Simulation summary

Within PBE0-D3(BJ) on r2SCAN+rVV10 geometries, one Ar atom in hydrogenated amorphous SiC with 42 atomic percent hydrogen (simulated as Si40C44H60) (closest guest–host pair Ar···H at 2.16 Å, in one cell's bottleneck centred 1.51 Å from the nearest atom of the glass without the guest) (remark: not checked against measurements; the glass is a bond-switching model) is found to have a permeation energy barrier ΔE_perm (top of the easiest pathway through the glass, with the free gas as zero) of 1.10 eV and an activation energy for diffusion, from the most stable site to the top of the easiest path through the glass of 1.21 eV.
Within r2SCAN on r2SCAN+rVV10 geometries, one NH3 molecule in compacted amorphous SiO2 (bottleneck geometry for a single cell: centre to nearest atom of the empty glass 2.05 Å, ring composition 6 Si and 6 O, shortest guest–glass separation H···O 1.70 Å) (remark: not checked against measurements; the glass is a bond-switching model; a lower path may be missing) is found to have a permeation energy barrier ΔE_perm (top of the easiest pathway through the glass, with the free gas as zero) of 2.02 eV and an activation energy for diffusion, from the most stable site to the top of the easiest path through the glass of 2.37 eV.
One H2O molecule in amorphous SiBCN with 8 at.% H (Si28B24N54C8H10 model) (at the bottleneck in one glass model, encircled by 4 Si, 5 B and 9 N atoms, centred 1.78 Å from the closest atom of the undistorted host, tightest contact 1.86 Å from guest O to host H) was studied in r2SCAN on r2SCAN+rVV10 geometries (remark: not checked against measurements; the glass is a bond-switching model; for the intact gas, which may also react with the glass; a lower path may be missing), where its permeation energy barrier ΔE_perm (top of the easiest pathway through the glass, with the free gas as zero) equals 0.01 eV and its activation energy for diffusion, from the most stable site to the top of the easiest path through the glass equals 0.72 eV.
Within PBE0-D3(BJ) on r2SCAN+rVV10 geometries, one CO2 molecule in hydrogenated amorphous SiCN with 21 atomic percent hydrogen (simulated as Si46N32C26H28) (at the bottleneck in one glass model, encircled by 10 Si, 6 C and 4 N atoms, centred 1.66 Å from the closest atom of the undistorted host, tightest contact 2.18 Å from guest O to host H) (remark: not checked against measurements; the glass is a bond-switching model; for the intact gas, which may also react with the glass) is found to have a permeation energy barrier ΔE_perm (top of the easiest pathway through the glass, with the free gas as zero) of 0.40 eV and an activation energy for diffusion, from the most stable site to the top of the easiest path through the glass of 0.82 eV.
One CO molecule in organosilicate glass (SiCOH) with one methyl group to each Si (modelled as Si22C22O33H66) was studied in PBE0-D3(BJ) on r2SCAN+rVV10 geometries (remark: not checked against measurements; the glass is a bond-switching model; may be too low, as a cell with no path isn't counted; in some cells a lower path may be missing, or the top is approximate, as no saddle converged, or what the saddle joins is unconfirmed), where its median permeation activation energy EP (4 cells, maximum along the most favorable pathway through the glass, measured from the free gas) equals 0.16 eV and its median diffusion barrier over 4 cells (highest point on the lowest-barrier path through the glass, relative to the lowest-energy site) equals 0.40 eV.
One Kr atom in porous organosilicate glass (SiCOH) with two methyl groups to three Si (modelled as Si27C18O45H54) (at one cell's bottleneck, centred 2.49 Å from the nearest atom of the undisturbed glass, closest contact Kr to H 2.95 Å) was studied in rev-vdW-DF2 on r2SCAN+rVV10 geometries (remark: not checked against measurements; the glass is a bond-switching model), where its permeation energy barrier ΔE_perm (top of the easiest pathway through the glass, with the free gas as zero) equals -0.06 eV and its activation energy for diffusion, from the most stable site to the top of the easiest path through the glass equals 0.16 eV.
One CO2 molecule in amorphous Si:H at 10 at.% H concentration (cell composition H12Si108) was studied in r2SCAN on r2SCAN+rVV10 geometries (remark: not checked against measurements; a learned potential made the glass; for the intact gas, which may also react with the glass; may be too low, as a cell with no path isn't counted), where its barrier to permeation (highest point of the easiest path through the glass, relative to the free gas, median from one cell) equals 1.79 eV and its barrier to diffusion (highest point of the easiest path through the glass, relative to the lowest site, median from one cell) equals 1.36 eV.
One H2O molecule in amorphous-phase Al2SiO5 was studied in r2SCAN on r2SCAN+rVV10 geometries (remark: not checked against measurements; a learned potential made the glass; for the intact gas, which may also react with the glass; in some cells a lower path may be missing, or one of the path's saddles is unconfirmed, so the barrier may be too low), where its median permeation activation energy EP (5 cells, maximum along the most favorable pathway through the glass, measured from the free gas) equals 1.05 eV and its median diffusion barrier over 5 cells (highest point on the lowest-barrier path through the glass, relative to the lowest-energy site) equals 2.09 eV.